Computed values

r2SCAN+rVV10 run on amorphous Hf66Ta17Zr17 oxide (remark: a learned potential made the glass) finished: k_min(300 K) in the Cahill-Pohl model = 0.88 W m⁻¹ K⁻¹, high-temperature amorphous limit of thermal conductivity (Cahill–Pohl) = 0.97 W m⁻¹ K⁻¹, longitudinal sound velocity = 4.66 km/s, shear wave velocity = 2.41 km/s
r2SCAN+rVV10 run on Si0.89Zr0.11O1.45N0.36 glass (remark: a learned potential made the glass) finished: k_min(300 K) in the Cahill-Pohl model = 1.1 W m⁻¹ K⁻¹, high-temperature amorphous limit of thermal conductivity (Cahill–Pohl) = 1.4 W m⁻¹ K⁻¹, longitudinal sound velocity = 6.46 km/s, shear wave velocity = 3.72 km/s